Within r2SCAN + spin-orbit coupling, electrons in HgAs2 [P-3m1] (remark: The undoped crystal's own electrons and holes change the coefficient by 10 μV/K or more up to 10¹⁸ per cm³ at 300 K, up to 10¹⁹ at 600 K and up to 10²⁰ at 900 K, and the second set's often at heavier doping and lower temperature too. Those values hang on the gap, and on giving electrons and holes the same relaxation time. r2SCAN usually makes a gap too narrow. HSE06 gives these bands a gap of 0.26 eV) is found to have a thermopower at room temperature for a doping level of 1e+18 cm⁻³ of -299 μV/K, a thermopower at room temperature for a doping level of 1e+19 cm⁻³ of -245 μV/K, a thermopower at room temperature for a doping level of 1e+20 cm⁻³ of -102 μV/K and a thermopower at room temperature for a doping level of 1e+21 cm⁻³ of -34 μV/K.